We ran transition-state theory on rev-vdW-DF2//r2SCAN+rVV10 (no better than guessing on published processes) on the initial uptake of (1-ethyl-1,4-cyclohexadiene)(ethylbenzene)ruthenium with no inhibitor on clean Ru(0001) vs. amorphous Al₂O₃ with 7.2 OH/nm² (gas-phase precursor at a pressure of 10 Pa) (remark: this method missed its lab check on sticking probabilities; first steps on ideal surfaces, not a film's selectivity; one patch of a glass that a learned potential made; the limits are for a further step that takes 1 s or no time; the slab has a lower form; this approach missed its lab check on selectivity; uptake on Al2O3 may be too low; uptake on Ru(0001) may be too high) and found that its lower bound on log10(r_uptake on Ru(0001) / r_uptake on Al₂O₃) at 150 °C is 13.1, its lower bound on log10(r_uptake on Ru(0001) / r_uptake on Al₂O₃) at 250 °C is 11.8, its lower bound on log10(r_uptake on Ru(0001) / r_uptake on Al₂O₃) at 350 °C is 10.9, its upper estimate of log10 of the uptake rate on Ru(0001) relative to Al₂O₃ at 150 °C is 20.0, its upper estimate of log10 of the uptake rate on Ru(0001) relative to Al₂O₃ at 250 °C is 20.0 and its upper estimate of log10 of the uptake rate on Ru(0001) relative to Al₂O₃ at 350 °C is 19.0.